First-principles data

## one Zr atom on a perfect, vacancy-free 1H-MoTe2 ML sheet (freestanding), adsorption minimum, periodically repeated 63-atom sheet
r²SCAN+rVV10 results
highest filled level relative to the vacuum (on the atom's side): -3.78 eV
lowest empty level relative to the vacuum (on the atom's side): -3.48 eV

## low-density amorphous InGaZnO4 (5.24 g/cm³), O atom (bonded to 1 In, 1 Ga and 1 Zn at 1.81 to 2.20 Å), no defects, quench #1
HSE06 on r²SCAN geometries results
remark: such values missed their lab check; a learned potential made the glass
quadrupole coupling C_Q of ¹⁷O: 3.52 MHz

## β-phase Si3N4(0001) covered by 6.0 OH and 6.0 NH per nm², tricarbonyl(trimethylenemethane)ruthenium adsorbed on a full inhibitor layer of bis(dimethylamino)dimethylsilane (bound by SiMe2(NMe2)2 + H* → SiC4H12N* + C2H7N; 2.0 per nm²), lateral cell area 1.50 nm², under 10 Pa of gas
transition-state theory on HSE06-D3(BJ)//r²SCAN+rVV10 results
remark: not checked against measurements; the slab has a lower form; with estimated vibrations
log10 of the equilibrium fractional coverage by the intact molecule, ignoring reactions (250 °C): -10.0

## the gas-phase ligand exchange SiH2I2 + SiH2Cl2 → SiHClI2 + SiH3Cl
PW6B95-D3(BJ)//ωB97X-D3(BJ) results
remark: not checked against measurements
activation enthalpy at 298 K (from separated reactants, singlet path): 155.0 kJ/mol

## a-SiO2 slab with 4.1 surface OH per nm², reaction O-H* + CoCp2 → O-Co(C5H5)* + CpH (CoCp2 = bis(cyclopentadienyl)cobalt) at a full inhibitor layer of acetic acid (bound by AcOH + OH* → C2H3O2* + H2O; 3.4 per nm²), surface cell area 1.45 nm²
r²SCAN+rVV10 results
remark: an unconfirmed saddle; one patch of a glass that a learned potential made; the slab has a lower form
Bader charge of the reacting O atom at the transition state: -1.51 e
Bader charge of the reacting H atom at the transition state: 0.41 e
Bader charge of the reacting Co atom at the transition state: 0.82 e
Bader charge of the reacting C atom at the transition state: -0.21 e

## pristine (0001) facet of Ru, ordered monolayer of the phosphonic acid C4H11O3P (R-PO(OH)2 → RPO3* + H2, R = butyl), 2-molecule cell, 4.54 molecules/nm²
optB88-vdW on rev-vdW-DF2 geometries results
remark: not checked against measurements
reaction energy per molecule (from the uncoated surface and the gas, negative if favourable): -2.40 eV

## c-silicon, C–vacancy pair (C_Si–V_Si), net spin moment: 1 μB for charge +1, 0 μB for charge 0
HISS + one-dimensional multiphonon theory with HSE06 coupling results
remark: the spin is unsure; may be a broken-symmetry spin state; the carrier changes its orbital on the way; such values missed their lab check badly, and real capture can be far faster
direct multiphonon capture cross-section at 300 K (hole capture at charge 0): 1.4e-15 cm²

## scandium trialuminide (Pm-3m), free-standing [100] NW (diameter 2.16 nm), Al66Sc22 per period, 88 atoms in total
r²SCAN results
remark: this method missed its lab check on elements' work functions
work function: 3.92 eV